First-principles data

Compound & Symmetry & Case & Theory & Remark & Result \\
\hline
hexagonal YHfB$_4$ & P6/mmm, #191 & - & DFT-r2SCAN & - & ρ$_{0λ}$ along c 15.55 10⁻¹⁶ Ω m² \\
trigonal Ta$_2$ZrSi$_2$C$_5$ & P3m1, #156 & fixed Ta$_2$TiSi$_2$C$_5$ cell & DFT-r2SCAN & without LO-TO splitting & highest-frequency Γ mode without LO–TO splitting 824 cm^-1 \\
rhombohedral Sc$_2$InGaN$_4$ & R3m, #160 & - & DFT-PBEsol & - & lowest Γ-point phonon frequency excluding acoustic modes (imaginary reported as negative) 104.9 cm^-1; κ$_L$ (⊥ c, 300 K) 6.856 W m⁻¹ K⁻¹ \\
orthorhombic Ta$_2$WAl$_9$ & Fmmm, #69 & - & DFT-PBEsol & - & bulk modulus K 143 GPa \\
rhombohedral Hf$_2$Ta$_3$Pt & R$\bar{3}$m, #166 & - & MS-B86bl & - & ΔH$_f$ -0.39 eV/atom \\
wolframite-type MgWO$_4$ & - & (001) biaxial strain, ε$_∥$ = +2%, ε$_⊥$ = 0 & DFT-HSE06 & - & avg. NN distance r$_{NN}$ 1.874 angstrom; minimum first-shell distance around O 1.787 angstrom; longest O bond length in the first coordination shell 2.154 angstrom \\
tetragonal FeNi$_3$Al$_4$ & P4/mmm, #123 & (100) biaxial strain, ε$_∥$ = +2.4%, ε$_⊥$ = 0 & DFT-r2SCAN & - & lowest Γ-point phonon frequency excluding acoustic modes (imaginary reported as negative) 117.2 cm^-1 \\
tetragonal Zr$_2$FeHg & P4/mmm, #123 & - & DFT (LDA) & - & near-Fermi-level density of states (DOS, window half-width ≈ 0.2 eV) 0.921 states/eV per atom; mean Fermi speed 3.160 10⁵ m/s; near-E$_F$ spin polarization 13.37 %; largest local spin magnetic moment μ$_{spin}$ 0.559 Bohr magnetons \\
orthorhombic YHfZr$_2$ & Cmmm, #65 & - & PET-MAD-S 1.6 (machine-learned potential) & - & lowest Γ-point phonon frequency excluding acoustic modes (imaginary reported as negative) 57.25 cm^-1 \\
Ti4RuAlC2 & P-6m2 & - & DFT-HSE06 & - & calculated band gap 0.00 eV \\
α′-Ag3In & Pm-3m & +5.4% shear strain between [110] and [001] & DFT-PBEsol & doubtful & total energy per atom referenced to zero strain 4.181 meV/atom \\
monoclinic LiAs$_3$O$_8$ & C2/m, #12 & - & DFT-r2SCAN & doubtful & m$_h$* (harmonic average over directions) 2.886 m_e \\